Computed values

GaN(0001) with 0.75 ML Cl (relative to top-layer Ga), top Ga atom (originally bonded to 3 N and 2 Cl) carrying 2 acac (the surface has 2 Cl fewer), 1.05 nm² supercell by r2SCAN+rVV10 (remark: a state may be metastable; the polar slab has an unscreened field) => Bader atomic charge of Ga 1.97 e, Q_Bader(ligands, total) -1.27 e, Δz(Ga), outward positive 3.34 angstrom, shortest Ga–surface bond length 2.36 angstrom, number of remaining Ga–surface bonds 2
GaF3 in the amorphous phase, top Ga atom (originally bonded to 5 F) carrying 2 PMe3, 1.39 nm² supercell by r2SCAN+rVV10 (remark: one site of one small amorphous model) => Bader atomic charge of Ga 1.62 e, Q_Bader(ligands, total) 0.97 e, Δz(Ga), outward positive 0.24 angstrom, shortest Ga–surface bond length 1.83 angstrom, number of remaining Ga–surface bonds 3
silicon carbodiimide nitride (space group Aea2), Ga atom occupying a C lattice site by r²SCAN => QTAIM charge of the Ga atom with the defect in the -1 charge state 1.42 e, QTAIM charge of the Ga atom with the defect in the -3 charge state 1.42 e